DFT results

crystal  space group  system  functional  result
Ca2MgS3  P-3m1, no. 164  Se incorporated on the S sublattice (Se_S) (next to 6 Ca), 1 in 12  DFT (r2SCAN)  lattice parameter a 3.927 Å; unit cell dimension c 9.626 Å; ⟨d_NN⟩ (dopant site, 6-fold coordination) 2.865 Å; per-atom volume change ΔV/V_0 1.129 %
Ba2PdPH  P2_1/m, no. 11  -  hybrid DFT (HSE06)  lattice parameter a 6.913 Å; cell parameter along the b axis 4.460 Å; unit cell dimension c 8.721 Å; density 5.366 g cm⁻³; mean NN distance 2.386 Å; angle β between the conventional lattice vectors a and c 108.1 degrees
Ti3ZnAl  C2/c, no. 15  Si incorporated on the Al sublattice (Si_Al), 1 in 6  DFT (r2SCAN)  lattice parameter a 3.971 Å; cell parameter along the b axis 20.09 Å; unit cell dimension c 3.972 Å; ⟨d_NN⟩ (dopant site, 12-fold coordination) 2.783 Å; per-atom volume change ΔV/V_0 -0.753 %
MgCdZn4O6  P3, no. 143  -  DFT (r2SCAN)  lattice parameter a 5.723 Å; unit cell dimension c 5.267 Å
CrHfAs2  P-3m1, no. 164  Mo incorporated on the Hf sublattice (Mo_Hf), 1 in 8  DFT (r2SCAN)  lattice parameter a 3.691 Å; unit cell dimension c 6.180 Å; ⟨d_NN⟩ (dopant site, 8-fold coordination) 2.763 Å; per-atom volume change ΔV/V_0 -1.417 %
In2AlPSb2  P3m1, no. 156  Hg incorporated on the In sublattice (Hg_In) (site 3 of 4), 1 in 16  DFT (r2SCAN)  lattice parameter a 4.367 Å; unit cell dimension c 21.70 Å; ⟨d_NN⟩ (dopant site, 4-fold coordination) 2.763 Å; per-atom volume change ΔV/V_0 -0.455 %
MnP-type MoAs  -  -  DFT (r2SCAN)  lattice parameter a 6.039 Å; cell parameter along the b axis 3.380 Å; unit cell dimension c 6.373 Å; density 8.724 g cm⁻³; mean NN distance 2.538 Å; mean nearest-neighbour (NN) distance of arsenic for a coordination number of 8 2.693 Å
Nb2AlC MAX phase  P63/mmc  Au substituting for Al, 1 in 8  DFT (r2SCAN)  lattice parameter a 3.112 Å; unit cell dimension c 13.99 Å; ⟨d_NN⟩ (dopant site, 12-fold coordination) 3.010 Å; per-atom volume change ΔV/V_0 0.753 %